{"formula": "Si3Sn", "sg": "No. 115", "case": "(110) biaxial strain, ε = +2%", "xc": "PBEsol", "frequency of the lowest Γ-point optical mode (negative values denote imaginary frequencies) [cm⁻¹]": 95.19}
{"formula": "α-Si3N4", "sg": "P31c", "measured": "refractive index = 2.1 (α, single crystal); Si3N4 (amorphous): electronic permittivity = 4.2", "xc": "PBEsol", "frequency of the lowest Γ-point optical mode (negative values denote imaginary frequencies) [cm⁻¹]": 191.2, "average ε∞": 4.321, "directionally averaged long-wavelength refractive index": 2.079, "optical birefringence (extraordinary minus ordinary)": -0.015}
{"formula": "Al2CoCu", "sg": "No. 10", "xc": "MACE-MPA-0 (machine-learned potential)", "frequency of the lowest Γ-point optical mode (negative values denote imaginary frequencies) [cm⁻¹]": 106.3}
{"formula": "Cs2N2SZn3", "sg": "No. 191", "xc": "SevenNet-l3i5 (machine-learned potential)", "frequency of the lowest Γ-point optical mode (negative values denote imaginary frequencies) [cm⁻¹]": -174.6}
{"formula": "CrMo2Sc", "sg": "No. 10", "xc": "SevenNet-0 (machine-learned potential)", "frequency of the lowest Γ-point optical mode (negative values denote imaginary frequencies) [cm⁻¹]": 94.09}
{"formula": "ZnHgS2", "sg": "P3m1", "xc": "PBE", "frequency of the lowest Γ-point optical mode (negative values denote imaginary frequencies) [cm⁻¹]": 38.55}
{"formula": "NaBeSb", "sg": "P63/mmc", "case": "-1.6% biaxial strain in the (0001) plane", "xc": "r²SCAN", "frequency of the lowest Γ-point optical mode (negative values denote imaginary frequencies) [cm⁻¹]": 50.27}
{"formula": "GeO6Ti2", "sg": "No. 21", "xc": "SevenNet-0 (machine-learned potential)", "frequency of the lowest Γ-point optical mode (negative values denote imaginary frequencies) [cm⁻¹]": -38.20}
{"formula": "AlV", "sg": "No. 187", "xc": "PBEsol", "frequency of the lowest Γ-point optical mode (negative values denote imaginary frequencies) [cm⁻¹]": 202.8}
{"formula": "PbZnSSe", "sg": "R3m", "xc": "PBEsol", "frequency of the lowest Γ-point optical mode (negative values denote imaginary frequencies) [cm⁻¹]": 26.75, "average ε∞": 8.049, "directionally averaged long-wavelength refractive index": 2.837}
{"formula": "CGe3O8", "sg": "No. 5", "xc": "SevenNet-0+D3(BJ) (machine-learned potential)", "frequency of the lowest Γ-point optical mode (negative values denote imaginary frequencies) [cm⁻¹]": 79.41}
{"formula": "AlLu2O6Sc", "sg": "No. 123", "xc": "MACE-MPA-0 (machine-learned potential)", "frequency of the lowest Γ-point optical mode (negative values denote imaginary frequencies) [cm⁻¹]": -264.9}
{"formula": "AgLiPtSn", "sg": "No. 216", "xc": "LDA", "frequency of the lowest Γ-point optical mode (negative values denote imaginary frequencies) [cm⁻¹]": 139.5}
{"formula": "beta-Ti3Au", "sg": "Pm-3n", "xc": "vdW-DF-C09", "frequency of the lowest Γ-point optical mode (negative values denote imaginary frequencies) [cm⁻¹]": 104.6}
{"formula": "Si7Sn", "sg": "No. 6", "case": "(100) biaxial strain, ε = +1.5%", "xc": "PET-OMat-S (machine-learned potential)", "frequency of the lowest Γ-point optical mode (negative values denote imaginary frequencies) [cm⁻¹]": 64.14}
{"formula": "Al4As5Ga", "sg": "No. 160", "xc": "GFN1-xTB (tight binding)", "frequency of the lowest Γ-point optical mode (negative values denote imaginary frequencies) [cm⁻¹]": 36.34}
{"formula": "Al2SSe", "sg": "No. 187", "case": "(0001) biaxial strain, ε = +2.4%", "xc": "PBE+D3(BJ)", "frequency of the lowest Γ-point optical mode (negative values denote imaginary frequencies) [cm⁻¹]": 27.26, "average ε∞": 6.227}
{"formula": "SiGe", "sg": "P-3m1", "xc": "GFN1-xTB (tight binding)", "frequency of the lowest Γ-point optical mode (negative values denote imaginary frequencies) [cm⁻¹]": 51.16}
{"formula": "Ir2Ni2GeSi3", "sg": "Pm", "xc": "PET-OMat-S (machine-learned potential)", "frequency of the lowest Γ-point optical mode (negative values denote imaginary frequencies) [cm⁻¹]": 96.49}
{"formula": "alpha-diplatinum silicide", "case": "[100] axis strained uniaxially by +2.4%", "xc": "PBEsol", "frequency of the lowest Γ-point optical mode (negative values denote imaginary frequencies) [cm⁻¹]": 140.3}
{"formula": "AuPdSn2", "sg": "P-3m1", "case": "on the lattice of AuCuSn2", "xc": "PBE", "frequency of the lowest Γ-point optical mode (negative values denote imaginary frequencies) [cm⁻¹]": 61.31}
{"formula": "InAlO3", "sg": "C2/m", "xc": "MACE-MPA-0 (machine-learned potential)", "frequency of the lowest Γ-point optical mode (negative values denote imaginary frequencies) [cm⁻¹]": 78.74}
{"formula": "CN4Nb3Ti2", "sg": "No. 71", "xc": "PET-OMAD-S (machine-learned potential)", "frequency of the lowest Γ-point optical mode (negative values denote imaginary frequencies) [cm⁻¹]": 107.9}
{"formula": "C2Ge3Si", "sg": "No. 194", "xc": "PET-OMAD-S (machine-learned potential)", "frequency of the lowest Γ-point optical mode (negative values denote imaginary frequencies) [cm⁻¹]": -49.81}
{"formula": "MoTi", "sg": "No. 65", "xc": "LDA", "frequency of the lowest Γ-point optical mode (negative values denote imaginary frequencies) [cm⁻¹]": 182.6}
{"formula": "fluorite hafnium(II) hydride", "sg": "No. 225", "xc": "MACE-MPA-0 (machine-learned potential)", "frequency of the lowest Γ-point optical mode (negative values denote imaginary frequencies) [cm⁻¹]": 963.6}
{"formula": "CdI4Pb", "sg": "No. 123", "xc": "LDA", "frequency of the lowest Γ-point optical mode (negative values denote imaginary frequencies) [cm⁻¹]": -75.96}
{"formula": "hcp Au", "sg": "P63/mmc", "case": "-1.6% biaxial strain in the (11-20) plane", "xc": "PET-OMat-S (machine-learned potential)", "frequency of the lowest Γ-point optical mode (negative values denote imaginary frequencies) [cm⁻¹]": 36.96}
{"formula": "InS (indium(II) sulfide)", "sg": "No. 160", "xc": "MACE-MPA-0+D3(BJ) (machine-learned potential)", "frequency of the lowest Γ-point optical mode (negative values denote imaginary frequencies) [cm⁻¹]": 54.19}
{"formula": "caesium silver indium chloride double perovskite", "case": "[111] axis strained uniaxially by +2%", "xc": "PBEsol", "frequency of the lowest Γ-point optical mode (negative values denote imaginary frequencies) [cm⁻¹]": 31.23}
{"formula": "C2TiVW", "sg": "No. 160", "xc": "PET-OMat-S (machine-learned potential)", "frequency of the lowest Γ-point optical mode (negative values denote imaginary frequencies) [cm⁻¹]": 132.4}
{"formula": "TaSbO5", "sg": "Pm", "xc": "PBE", "frequency of the lowest Γ-point optical mode (negative values denote imaginary frequencies) [cm⁻¹]": 55.83}